Calculated properties

When zinc-site gallium in ordered Hg<sub>0.5</sub>Zn<sub>0.5</sub>Se<sub>0.5</sub>Te<sub>0.5</sub> in R3m, No. 160 (sublattice concentration 1/7) is calculated with DFT-PBE, the lattice constant a is 4.412 Å, the lattice constant c is 21.68 Å, the mean distance from the doped site to its 4 nearest neighbours is 2.748 Å and the change in volume per atom is 1.347 %.

When titanium-site scandium in C1 Ta1 Ti1 in Imma, No. 74 (sublattice concentration 1/8) is calculated with DFT-PBEsol, the lattice constant a is 6.081 Å, the lattice constant b is 6.122 Å, the lattice constant c is 8.640 Å, the mean distance from the doped site to its 3 nearest neighbours is 2.244 Å and the change in volume per atom is 1.568 %.

We ran DFT-PBEsol on yttrium-site zirconium in La1 O3 Y1 in P3m1, No. 156 (sublattice concentration 1/6) and found that its lattice constant a is 3.767 Å, its lattice constant c is 5.933 Å, its mean distance from the doped site to its 4 nearest neighbours is 2.053 Å and its change in volume per atom is -0.290 %.

When ordered SrHf<sub>0.5</sub>Ti<sub>0.5</sub>O<sub>3</sub> in P4/mmm, No. 123 is calculated with DFT-PBE, the lattice constant a is 5.714 Å, the lattice constant c is 4.076 Å, the density is 6.210 g/cm³, the mean distance to the nearest neighbour is 2.164 Å and the mean distance from Hf to its 6 nearest neighbours is 2.064 Å.